First-principles data

compound & space group & method & remark & electron effective mass [electron masses] \\
\hline
monoclinic BaSnS$_2$ & P2$_1$/m & DFT-PBEsol & - & 0.37 \\
KCuTe & Cmcm & HSE03 & doubtful: it relaxed to a cell whose proportions differ from the given one's by over 8% & 0.51 \\
orthorhombic ordered Cs$_{0.2}$Rb$_{0.8}$I$_{0.8}$Cl$_{0.2}$ & Immm & DFT-r2SCAN & - & 0.37 \\
tetragonal BeMg$_2$CdTe$_4$ & P-42m & DFT-r2SCAN & - & 0.19 \\
rhombohedral CaAsS$_3$ & R-3 & SG4 & - & 0.78 \\
tetragonal CsLiSe & P4/nmm & rSCAN & doubtful & 0.66 \\
monoclinic K$_3$BrCl$_2$F$_6$ & C2/m & DFT-HSE06 & - & 1.05 \\
cubic NaAg$_3$ZrS$_4$ & P-43m & DFT-r2SCAN & - & 0.35 \\
tetragonal Sr$_2$ZnO$_2$ClBr & I4mm & DFT-r2SCAN & - & 0.37 \\
tetragonal Ca$_2$OTe & I-42d & DFT-HSE06 & - & 0.26 \\
rhombohedral LaAlB$_2$O$_6$ & R-3 & r2SCAN+D3(BJ)-ATM & doubtful & 3.69 \\
trigonal ScInW$_2$O$_8$ & P-3m1 & v2-sregTM & - & 1.25 \\
trigonal Ti$_2$SnO$_6$ & P-31m & TASK & - & 0.91 \\
tetragonal Ag$_2$CdSiS$_4$ & I-42m & DFT-r2SCAN & - & 0.21 \\
orthorhombic Mg$_3$HfTi$_2$Ir$_3$Ga$_3$ & Imm2 & TM & doubtful & 2.27 \\
LaAuMgSb2 & P3m1 & AM05 & - & 0.90 \\
trigonal HfZrTiO$_6$ & P3m1 & rVV10 & - & 2.62 \\
Ga4CO4 & Cmc21 & vdW-DF2 & - & 0.23 \\
monoclinic NaSr$_2$LaSe$_4$ & P2/m & PBEsol+D3 & - & 0.42 \\
cubic SrPbAlNbO$_6$ & F-43m & LAK & - & 1.22 \\
rhombohedral ordered AlP$_{0.2}$As$_{0.6}$Sb$_{0.2}$ & R3m & DFT-r2SCAN & - & 0.34 \\
orthorhombic CsCuCdTe$_2$ & Cmme & DFT-PBEsol & doubtful & 0.39 \\
cubic Ca$_6$ZrO$_8$ & Fm-3m & DFT-PBEsol & - & 0.71 \\
MgK2ZnF6 & Fm-3m & DFT-HSE06 & - & 0.52 \\
tetragonal Na$_2$NbO$_3$F & I4mm & DFT (LDA) & doubtful & 0.42 \\
tetragonal ordered Mg$_{0.5}$Zn$_{0.25}$Cd$_{0.25}$O & I-4 & MGGAC & - & 0.29 \\
monoclinic Sr$_2$ScSbO$_6$ & C2/m & DFT-HSE06 & - & 0.58 \\
orthorhombic ordered KNa$_{0.5}$Li$_{0.5}$ZnTe$_2$ & C222 & DFT (LDA) & - & 0.14 \\
monoclinic ordered Mg$_{0.25}$Cd$_{0.5}$Hg$_{0.25}$Se$_{0.25}$Te$_{0.75}$ & Cm & AM05 & - & 0.06 \\
rhombohedral Be$_2$Cd$_2$HgS$_5$ & R3m & DFT-PBEsol & - & 0.16 \\
rhombohedral Sc$_2$ZnO$_4$ & R3m & DFT-PBEsol & - & 0.80 \\
trigonal LiTlGeF$_6$ & P312 & r2SCAN+rVV10 & - & 0.85 \\